Calculated properties

formula; system; theory; remark; initial-state contribution to the N 1s XPS binding-energy shift from the pristine crystal, averaged over 3 atoms 2.2 Å from the defect centre [eV]; N 1s binding energy shift relative to defect-free bulk in the initial-state approximation (single atom 3.2 Å from the defect centre) [eV]
hexagonal GaN; nitrogen-site arsenic next to gallium-site beryllium, defect charge of -1; DFT (r2SCAN); such values missed their lab check; -0.84; -0.55